Calculated properties

r2SCAN+rVV10 gives a single Pd adatom on uncoated GaAs(110) (remark: this method missed its lab check on barriers; it lies within the top layers, so is no ordinary adatom; the saddle lies beneath the surface) an activation energy for adatom hopping in the second easiest direction of 1.082 eV.
r²SCAN gives an O atom (bonded to 1 In and 3 Zn; 2.79 Å from the defect) at an O vacancy with one H 4.3 Å away (charge +1; as H on metal; the missing O was bonded to 3 Ga and 1 Zn; the metals nearest to the vacant site are Ga at 2.1 Å, Zn at 2.2 Å, Ga at 2.4 Å, Ga at 2.5 Å and Ga at 3.1 Å) in reduced-density amorphous InGaZnO4 (ρ = 5.53 g cm⁻³) (remark: not checked against measurements; a learned potential made the glass; the structure isn't a minimum in HSE06; without the cell's charged background, about 0.2 eV higher per unit of positive charge; with the core hole its sign may differ) an initial-state chemical shift of the O 1s binding energy from its mean in the defect-free film of 0.28 eV and an initial-state O 1s core-level binding energy shift relative to the same atom in the defect-free structure of 0.24 eV.
r²SCAN predicts that C on O's site next to Mg on Zr's site in monoclinic ZrO2 (space group P21/c) (charge -2, at a 3-fold site of O, C1 symmetry, atom: the defect's C, with 1 O and 3 Zr as neighbours) has a largest eigenvalue of the on-site force-constant matrix (all other atoms held fixed) of 24.4 eV/Å², a self-force constant along the middle principal axis with the rest of the lattice frozen of 10.2 eV/Å² and an on-site force constant along the softest direction (all other atoms fixed) of 8.94 eV/Å².
HISS predicts that the Hf_Si-O_i associate in β-Si3N4 (total magnetic moment 1 μB for q = -1 and 0 μB for q = -2, metastable configuration at q = -2) (remark: one charge is never the lowest (negative U); this method missed its lab check) has a trap level Et − Ev (-/2-) of 2.77 eV and a trap depth Ec − Et (-/2-) of 3.85 eV.
HSE predicts that Ta on Ga's site in wurtzite GaN (space group P63mc) (charge +1, spin 1/2, about Cs symmetry, nucleus: N with 3 Ga at 1.97 to 1.98 Å and 1 Ta at 2.02 Å, 2.02 Å from the atom with the most spin) has an isotropic ¹⁴N hfcc of -3.27 MHz, a ¹⁴N anisotropic hyperfine constant b (A∥ = a + 2b) of 1.66 MHz, an e²Qq/h (¹⁴N) of -1.08 MHz, a quadrupole asymmetry parameter of 0.58, a Voronoi spin population of the atom of 0.046 electrons and a Ns↑ − Ns↓ in the atom's PAW sphere of -0.001 electrons.
HSE gives a Ga dangling bond back-bonded to three N atoms near the interface of Si3N4 on the polar faces of Al0.25Ga0.75N (0.6 Å into the Al0.25Ga0.75N from interface 1, the metal face, (0001), of Al0.25Ga0.75N against Si3N4, total charge 0, reaction: Ga-H → bare Ga + H on a nearby anion) (remark: one path at one site in one model; the products have a lower arrangement; not checked against measurements) an energy of reaction (final minus initial state) of 1.69 eV.
r²SCAN gives a Zn atom (bonded to 4 O; 3.09 Å from the defect) at interstitial H (charge -1; as H on metal; nearest metals Zn at 1.6 Å, Zn at 1.7 Å, Zn at 2.8 Å, Zn at 3.1 Å and Zn at 3.2 Å) in non-crystalline Ga-Zn oxide of metal composition Ga:Zn = 1:5 (remark: not checked against measurements; a learned potential made the glass; usually not the lowest form at this charge; includes a lasting rearrangement of the glass; without the cell's charged background, about 0.2 eV higher per unit of positive charge; with the core hole its sign may differ) an initial-state chemical shift of the Zn 1s binding energy from its mean in the defect-free film of -0.07 eV and an initial-state Zn 1s core-level binding energy shift relative to the same atom in the defect-free structure of 0.07 eV.
HSE06 ΔSCF on r2SCAN geometries predicts that a Ga atom (with a share of the trapped electrons; neighbours O at 1.91, 1.93 and 2.02 Å; nearest metal Ga at 2.40 Å; 1.63 Å from the defect) at an O vacancy holding one H (charge -1; as H on metal; the missing O was bonded to 3 Ga; nearest metals Ga at 1.6 Å, Ga at 1.9 Å, Ga at 2.1 Å, Ga at 3.2 Å and Ga at 3.4 Å) in Ga2O3 in the amorphous state (remark: not checked against measurements; a learned potential made the glass; metals trap two of the electrons; without the cell's charged background, about 0.2 eV higher per unit of positive charge) has a Ga 2p binding energy relative to the average for gallium in the defect-free film of -0.41 eV.
harmonic transition-state theory on rev-vdW-DF2 predicts that Ni(iPr-amd)2* -> Ni(CH3CH(CH3)NC(CH3)NC(CH3)CH3)(iPr-amd)* + H* on NiAl(110) (Al/Ni termination) precovered with 2.4 CH3 per nm² (1.64 nm² cell, iPr-amd: N,N'-diisopropylacetamidinate) (remark: this method missed its lab check on clean surfaces' barriers; the barrier may be far too high, as the path may not begin at the reactant's lowest pose; the surface itself rearranges; may be too fast, as any rise to the separated fragments isn't counted) has a log10 kf(200 °C) in s⁻¹ of 2.0, a log10 kf(300 °C) in s⁻¹ of 4.1 and a log10 kf(400 °C) in s⁻¹ of 5.7.
transition-state theory on RPBE with PBEsol's prefactor predicts that a W monomer on Ir(110) (remark: the same calculation in r2SCAN+rVV10 missed its lab check on barriers) has a single-path hopping rate in the second most favorable direction at 25 °C of 1e-19 s⁻¹, a single-path hopping rate in the second most favorable direction at 100 °C of 1.9e-13 s⁻¹, a single-path hopping rate in the second most favorable direction at 250 °C of 2.6e-06 s⁻¹ and a single-path hopping rate in the second most favorable direction at 400 °C of 0.023 s⁻¹.
optB88-vdW//rev-vdW-DF2 predicts that the reaction AlH(iPr-amd)* → AlH* + iPr-amd* on Al-terminated Ni2Al3(10-11) (iPr-amd: N,N'-diisopropylacetamidinate) (remark: this method puts whole depositions too far uphill) has a reaction energy relative to isolated adsorbed species, without coadsorbate interactions of -0.05 eV.
ωB97M-V/C-PCM//B3LYP-D4 predicts that the oxidation of the Ge–Si bond in SiGe (modeled by the cluster GeH2(SiH3)-SiH3) by H2O2 combined with HCl in aqueous solution (1 mol dm⁻³ preassociated etchant, 3 further water molecules treated explicitly, oxidation in one elementary step) (remark: this method missed its lab check; the change with temperature is unreliable; ωB97M-V's barriers for Ge and SiGe are far above those from measured etch rates) has a log10 of the pseudo-first-order Eyring rate constant per bond in s⁻¹ at 80 °C and 1 mol/L preassociated etchant of -9.1.
PBE0-D3(BJ)//ωB97X-D3(BJ) gives the reactant complex of the gas-phase ligand exchange SnH(CH3)3 + BH3 → SnH2(CH3)2 + BH2CH3 (singlet) (remark: not checked against measurements) an enthalpy at 298 K with respect to the infinitely separated reactants of -92.9 kJ mol⁻¹.
ωB97X-D3(BJ) gives the In(CH3)3·CH3CH(CH3)OH adduct preceding gas-phase protolysis to In(CH3CH(CH3)O)(CH3)2 and CH4 (calculated as a singlet) a H-C internuclear distance for the bond formed in going from reactants to products of 3.01 Å and a H–C Mayer BO (bond made in the reaction) of 0.00.
r²SCAN predicts that oxygen vacancy near the Al2O3/Si(001) interface (6.7 Å into the amorphous Al2O3 from interface 1, the upper (001) face of Si against Al2O3, total charge +1, reaction: H in the O vacancy → the vacancy + H on a nearby anion) (remark: one path at one site in one model; not checked against measurements) has an Ea (forward) of 2.37 eV, an activation energy for the reverse reaction, Ea,r of 0.21 eV and an energy of reaction (final minus initial state) of 2.16 eV.
r2SCAN ΔSCF on r2SCAN+rVV10 geometries gives an F atom (in C5HCuF6O2; bonded to C; one of 6 alike) of the adsorbed product of the step Si-H* + Cu(hfac)2 → Si-Cu(hfac)* + Hhfac on Si(100)-(2×1), with one H on each dimer atom (coverage 0.85 per nm²) (remark: its lab check passed, but had no case like this; the product may have lower forms) a F 1s BE (vs. E_vac of the adsorbate-free surface, one-point calibration to experiment) of 692.71 eV.
r²SCAN predicts that an O atom (bonded to 1 In, 1 Ga and 2 Zn; 3.55 Å from the defect) at an O vacancy holding two H (charge 0; as two H on metals; the missing O was bonded to 2 In, 1 Ga and 1 Zn; nearest metals Zn at 1.7 Å, Ga at 2.0 Å, In at 2.8 Å, In at 2.8 Å and In at 3.2 Å) in a-In–Ga–Zn–O with cation ratio In:Ga:Zn = 3:2:1 (remark: such values missed their lab check; a learned potential made the glass; includes a lasting rearrangement of the glass) has a ¹⁷O quadrupolar coupling constant C_Q of -2.30 MHz and a η (EFG) of 0.74.
r2SCAN+rVV10 with HSE06 band edges gives interstitial Li in 3R-MoS2 (space group R3m) (in the growth that favours it most, with chemical potentials relative to the elements of -1.65 eV for Li) (remark: a lower state may be missing; not checked against measurements) a formation energy (charge +1, Fermi level at VBM) of -0.35 eV and a formation energy ΔEf with the Fermi level at the center of the bandgap of 0.37 eV.
GGA-PBEsol gives randomly placed W atoms on Ta sites in Ta (space group Im-3m) (12.0 per 100 lattice sites) an atomic RMSD from ideal lattice sites of 0.04 Å and a maximum principal strain of any cell against the equal-volume ideal crystal, uncertainty up to 2 percentage points of 0.3 %.
LC-ωPBE-D3(BJ)/SMD//B3LYP-D4 predicts that the aqueous cleavage of the Si-O bond of Si(OH)3-OB(OH)2 (a cluster model of borosilicate glass) by F⁻ with NH4⁺ (3 further explicit waters, etchant at 1 mol/L, its parts already together, associative path) (remark: this method missed its lab check) has a Gibbs energy change ΔG for forming the prereaction complex from the separated reactants at 25 °C of 9.2 kJ mol⁻¹, a Gibbs free energy of the first transition state (Si-F bond formation) relative to the separated reactants at 25 °C of 46.5 kJ mol⁻¹, a Gibbs free energy change for forming the intermediate adduct from the separated reactants at 25 °C of 16.7 kJ mol⁻¹, a ΔG of TS2 vs. separated reactants (Si–O cleavage, 25 °C) of 57.6 kJ mol⁻¹ and a G_rel of the product complex (25 °C, reference: infinitely separated reactants) of 28.5 kJ mol⁻¹.
r2SCAN+rVV10 gives polar orthorhombic HfO2 (space group 29) with cation-site Ho at 12.5% and compensating O vacancies on 3.12% of the O sublattice (0 GPa, one Hf28Ho4O62 quasirandom supercell, spatially uniform +P to −P switching, tetragonal pathway) an anion switching displacement relative to the cations (mean) of 0.413 Å and an effective anion charge averaged over the switching path of -1.99 e.
DD-PBE0 on HSE06 geometries predicts that the N_O-Sn_Hf associate in monoclinic HfO2 (space group P2_1/c, monoclinic) (charge +2, spin 1/2, on the O site with 3 Hf at a mean 2.08 Å, about C1 symmetry, nucleus: O with 3 Hf at 2.05 to 2.11 Å, 2.71 Å from the atom with the most spin) has an a_iso(¹⁷O) of -8.54 MHz, a ¹⁷O anisotropic HFCC A_aniso (A∥ = A_iso + 2A_aniso) of -4.85 MHz, a ¹⁷O CQ of -0.88 MHz and a Voronoi spin population of the atom of 0.027 electrons.
ωB97M-V//r2SCAN+rVV10 predicts that the ligand transfer F* + AlCl(CH3)2 → CH3* + AlFCl(CH3), which hands CH3 to a top La atom (originally bonded to 9 F; already with 2 CH3 in place of as many F) on LaF3(0001) facet (1.33 nm² slab cell) (remark: r2SCAN+rVV10 missed its lab check on barriers; a higher saddle may lie on the way) has an energy barrier from the adsorbed state of 2.09 eV, a saddle-point energy relative to the separated reactants of 0.22 eV and a reverse activation energy from the adsorbed products of 1.23 eV.
RPBE//rev-vdW-DF2 predicts that the reaction ScCl3* + SiH3* → ScCl2* + SiH3Cl* on Sc/Si-terminated ScSi(010) (axes c < a < b) (remark: this method puts whole depositions too far uphill) has a reaction energy relative to isolated adsorbed species, without coadsorbate interactions of 2.10 eV.
PBE0-D3(BJ)//ωB97X-D3(BJ) gives the gas-phase dissociative ionization e⁻ + Ru(PF3)5 → Ru(PF3)4 + PF3⁺ + 2 e⁻ (remark: not checked against measurements) a thermochemical threshold Eth(0 K) of 13.11 eV.
HSE predicts that Rh on Mg's site in MgZnSe2 (space group P-4m2) (an ordered alloy) (remark: less sure for a partly filled d or f shell; the host's gap may be too narrow) has a trap level Et − Ev (+/0) of 0.58 eV, a trap depth Ec − Et (+/0) of 2.36 eV, a trap level Et − Ev (0/-) of 2.26 eV and a trap depth Ec − Et (0/-) of 0.68 eV.
HISS gives N substituting for O near the a-Al2O3/a-InGa3Zn2O8 interface (site with 2 Al and 1 Ga neighbors in amorphous Al2O3, 1.8 Å away from interface 1) (remark: one site in one model; includes a wider rearrangement of the stack; not converged with the cell's size; the same calculation in HSE06 missed its lab check) a (+3/+2) charge transition level above the VBM of amorphous InGa3Zn2O8 of 1.58 eV.
r2SCAN+rVV10 gives the etch step (*O)3SiCl + HF(g) + H2O(g) → (*O)2SiClF + *OH + H2O(g) (HF breaking the Si-O back bond, with H2O as the proton's relay) on α-cristobalite SiO2(101) slab terminated with Cl at an areal density of 4.9 nm⁻² (A_cell = 1.63 nm²) (remark: not checked against measurements; the product is barely a minimum) an E(adsorbed products) − E(separated reactants) of 0.10 eV.
optB88-vdW on rev-vdW-DF2 geometries predicts that an ordered monolayer of the amine C6H7N (R-NH2 → RNH2*, R = phenyl) on bare tetragonal SrTiO3(001), TiO2-ended (coverage 4.95 molecules nm⁻², 3 per surface cell) (remark: this kind of calculation missed its lab check; such changes were mostly too negative; not every molecule is bonded to the surface) has a change in work function after coating, taken as the vacuum-level step with band bending neglected of -1.49 eV.
rev-vdW-DF2 predicts that the reaction SiHCl3* → SiCl3* + H* on Si-terminated CoSi2(111) precovered with 1.8 PF3 per nm² (1.12 nm² cell) (remark: DFT didn't follow the whole path) has a dTS(Si-H), breaking bond of 1.57 Å, a ν‡ (magnitude of the imaginary frequency, fixed slab) of 97 cm^-1, a net QTAIM charge on the adsorbate in the transition state of -0.03 e and a ΔE_ZPE‡ for the forward reaction of -0.06 eV.
rev-vdW-DF2 gives P/Mo3Si(110) (Si-terminated surface) (1.5 P/nm², most stable site) a maximal displacement magnitude among host atoms of 0.08 Å and an elastic energy of the host crystal of 0.07 eV.
CCSD(T)//ωB97X-D3(BJ) gives gaseous AlCl2(Me-amd) (name: dichloro(N,N'-dimethylacetamidinato)aluminium) (remark: not checked against measurements) a VIE of 8.76 eV and an adiabatic ionization potential of 8.39 eV.